Calculated properties

compound & space group & method & result & lab value \\
\hline
RbSnBr3 & Pnma & HSE06 & computed minimum direct band gap 1.66 eV; computed E$_g$ (with SOC) 1.42 eV; density 3.90 g/cm^3; E$_{compound}$ − E$_{competing}$ phases 3 meV per atom & - \\
tetragonal Sr$_4$Bi$_2$Te & I$\bar{4}$2d, #122 & HSE06 & computed minimum direct band gap 1.53 eV; computed E$_g$ (with SOC) 1.03 eV & - \\
rhombohedral ZnBeTe$_2$ & R3m, #160 & HSEsol & computed minimum direct band gap 2.98 eV; computed E$_g$ (with SOC) 2.13 eV; density 5.50 g/cm^3; E$_{compound}$ − E$_{competing}$ phases 33 meV per atom & - \\
SrBi2O6 & P-31m & r2SCAN+rVV10 & computed minimum direct band gap 2.02 eV & - \\
Ba2PdH4 & P21/m & r2SCAN+rVV10 & computed minimum direct band gap 1.46 eV & - \\
KScHf3CN4 & R3m & r2SCAN & computed minimum direct band gap 1.27 eV & - \\
tetragonal BiGa$_2$S$_4$ & P4/nnc, #126 & HSE06 & computed minimum direct band gap 3.44 eV; computed E$_g$ (with SOC) 2.40 eV & - \\
Ruddlesden–Popper Sr$_3$Sn$_2$O$_7$ & Cmc2$_1$, #36 & HSE06 & computed minimum direct band gap 4.26 eV; computed E$_g$ (with SOC) 4.12 eV & - \\
monoclinic Ca$_2$(O$_2$)(OH)$_2$ & C2/m, #12 & r2SCAN & computed minimum direct band gap 4.16 eV & - \\
HfZrN2IBr & P21/m & HSE06 & computed minimum direct band gap 2.83 eV & - \\
La8PdTa6MoO32 & P1 & r2SCANh & computed minimum direct band gap 2.20 eV; computed E$_g$ (with SOC) 2.18 eV; density 7.44 g/cm^3; E$_{compound}$ − E$_{competing}$ phases 27 meV per atom & - \\
orthorhombic lutetium trifluoride & - & HSE06 & computed minimum direct band gap 10.04 eV & - \\
H-type lanthanum disilicate & - & HSE06 & computed minimum direct band gap 6.64 eV; density 4.98 g/cm^3; E$_{compound}$ − E$_{competing}$ phases 20 meV per atom & La2Si2O7 (monoclinic, P21/c): density 4.85 g/cm³ \\
CdZn2Sn3N6 & C2 & HSE06 & computed minimum direct band gap 1.00 eV; computed E$_g$ (with SOC) 1.00 eV & - \\
orthorhombic Al$_4$As$_2$Se$_3$ & Imm2, #44 & HSE06 & computed minimum direct band gap 2.15 eV; computed E$_g$ (with SOC) 2.14 eV & - \\
CsLiAl4Sb2Te4 & I-4m2 & r2SCAN+rVV10 & computed minimum direct band gap 1.43 eV; computed E$_g$ (with SOC) 1.27 eV & - \\